Computed values

CaAgF3 [Pnma], (010) surface, ending in AgF over F, from the bulk band edges; r2SCAN; electron affinity χ: 3.76 eV
Nb2PdSe2S4 [C2/m], (40-1) surface, ending in S over S, Nb, Se and Pd; r²SCAN+rVV10; displacement of surface sulfur atoms away from the middle of the slab: -0.60 Å
(20-1)-oriented ordered AgAlTe1.5Se0.5 surface [C2], top layer Te, then Al, from the bulk band edges; HSE06; E_vac − E_VBM: 5.84 eV
(0001)-oriented WC-type ZrTe surface, top layer half a plane of Te, then Zr; r2SCAN; surface energy γ: 1.37 J m-2